r²SCAN predicts that tetragonal Cu1 Hf4 Ir1 (space group P4/mmm) has a mean atoms-in-molecules (AIM) basin volume for Hf of 17.1 Å3, a mean atoms-in-molecules (AIM) basin volume for Ir of 23.6 Å3 and a mean atoms-in-molecules (AIM) basin volume for Cu of 19.0 Å3.
r²SCAN predicts that Mg4Ag4Zn3 (space group I4/mmm) has a mean atoms-in-molecules (AIM) basin volume for Mg of 6.2 Å3, a mean atoms-in-molecules (AIM) basin volume for Ag of 24.0 Å3 and a mean atoms-in-molecules (AIM) basin volume for Zn of 22.5 Å3.
r²SCAN gives tetragonal ordered IrGa0.25Al0.75 (space group P4/mmm) a mean atoms-in-molecules (AIM) basin volume for Ir of 21.5 Å3, a mean atoms-in-molecules (AIM) basin volume for Ga of 9.6 Å3 and a mean atoms-in-molecules (AIM) basin volume for Al of 4.1 Å3.
r²SCAN predicts that monoclinic Al1 Ge1 Sr2 (space group P2_1/m) has a mean atoms-in-molecules (AIM) basin volume for Sr of 22.8 Å3, a mean atoms-in-molecules (AIM) basin volume for Al of 34.3 Å3 and a mean atoms-in-molecules (AIM) basin volume for Ge of 43.9 Å3.